Calculated properties

* adsorbate-free Ru(0001), one impact of a neutral 25 eV F atom, normal incidence, impact line 0.77 Å from a top Ru atom and 1.30 Å from another Ru atom 2.0 Å below the top, slab at 0 K: r2SCAN molecular dynamics (remark: not checked against measurements; one trajectory, not a mean) outgoing kinetic energy of the scattered fluorine projectile 14.74 eV, retained energy fraction of reflected F 59.0 %, polar emission angle of reflected fluorine, measured from the target normal 71 deg, scattering angle θ of reflected fluorine (from the direction of incidence) 109 deg